r2SCAN run on O-vacancy defect with NH added, near the a-SiO₂/a-InGaZnO₄ heterointerface, within non-crystalline InGaZnO₄, 2.2 Å from interface no. 1 (remark: one site in one model; a lower structure may be missing; not checked against measurements) finished: energy required to remove the bound NH as a free radical with the electron chemical potential at mid-gap of amorphous InGaZnO₄ = 3.17 eV, energy gained on binding a free NH radical with the Fermi level at the bottom of the amorphous InGaZnO₄ conduction band = 4.68 eV
HISS run on O vacancy with added NH near the interface of monoclinic HfO₂(001) on amorphous SiO₂, within non-crystalline SiO₂, 2.0 Å from interface no. 1 (remark: one site in one model; not checked against measurements) finished: free-radical NH binding energy (positive for binding), total charge +2 unchanged = 1.48 eV, free-radical NH binding energy (positive for binding), total charge +1 unchanged = 4.38 eV, binding energy (positive if bound) relative to a free NH radical (Fermi level at mid-gap of monoclinic HfO2) = 3.30 eV